At the r2SCAN level, Ba2Bi2O2S3 (No. 12) (under biaxial strain of -2.25% in the (100) plane) shows a maximum distance from O to its first-shell neighbors of 2.064 Å and a (100) out-of-plane strain of 1.635 %. According to r2SCAN+D3(BJ), SO3 (No. 14) (under biaxial strain of +1.5% in the (001) plane) has a maximum distance from O to its first-shell neighbors of 1.632 Å and a (001) out-of-plane strain of -0.863 %. At the r2SCAN level, CO2 (No. 5) (under biaxial strain of -2% in the (001) plane) shows a maximum distance from O to its first-shell neighbors of 1.408 Å and a (001) out-of-plane strain of 1.345 %. According to r2SCAN, Bi2In2S5O (No. 1) has a maximum distance from O to its first-shell neighbors of 2.302 Å. According to HSE06, PdP2O6 (No. 53) (ε_[100] = +1.5%, uniaxial) has a maximum distance from O to its first-shell neighbors of 1.591 Å and a strain averaged over the two transverse directions of -0.797 %. At the r2SCAN level, LiO (C2/m) (-2.4% uniaxial strain along [010]) shows a maximum distance from O to its first-shell neighbors of 1.514 Å and a strain averaged over the two transverse directions of 0.701 %. According to r2SCAN, GeSe2O6 (No. 14) (under biaxial strain of -0.5% in the (100) plane) has a maximum distance from O to its first-shell neighbors of 1.901 Å and a (100) out-of-plane strain of 0.195 %. According to HSE06, WO3 (No. 57) (ε_[100] = +0.75%, uniaxial) has a maximum distance from O to its first-shell neighbors of 1.886 Å. At the r2SCAN level, ordered Cd0.25Zn0.75WO4 (No. 3) (under biaxial strain of +1% in the (100) plane) (remark: doubtful: two programs disagree under PBEsol) shows a maximum distance from O to its first-shell neighbors of 2.195 Å. At the HSE06 level, CoPt3O6 (Cmmm) (at 2 GPa) (remark: not the ground state) shows a maximum distance from O to its first-shell neighbors of 2.164 Å and a volume change of -0.851 %. According to HSE06, SnSe2O6 (P21/c) (+2.4% biaxial strain in the (100) plane) has a maximum distance from O to its first-shell neighbors of 1.701 Å and a (100) out-of-plane strain of -1.681 %. At the HSE06 level, orthorhombic tridymite (SiO2) (No. 20) (under biaxial strain of +1% in the (001) plane) shows a maximum distance from O to its first-shell neighbors of 1.610 Å. At the r2SCAN+rVV10 level, MoO3-II (under biaxial strain of +4.5% in the (001) plane) shows a maximum distance from O to its first-shell neighbors of 2.002 Å and a (001) out-of-plane strain of -5.566 %. According to r2SCAN, orthorhombic perovskite SrZrO3 (No. 62) has a maximum distance from O to its first-shell neighbors of 2.103 Å. According to r2SCAN, BaZnO2 (Cmcm) has a maximum distance from O to its first-shell neighbors of 2.010 Å. At the HSE06 level, AuBiOTe (Cmme) (at 3 GPa) shows a maximum distance from O to its first-shell neighbors of 2.349 Å and a volume change of -3.500 %.